With r²SCAN+rVV10 with HSE06 band edges, we obtain for SrMg (110) on top of MgAl2O4 (110) (remark: this method failed a lab check: a barrier's change between two metals on one substrate) an n-SBH of 2.28 eV and a p-SBH of 4.99 eV.

With r²SCAN with hybrid band edges, we obtain for amorphous BLaO3 on GaN (remark: a learned potential made the glass; this method failed a lab check: barrier for electrons) a ΔE_c (BLaO3 minus GaN) of 2.41 eV.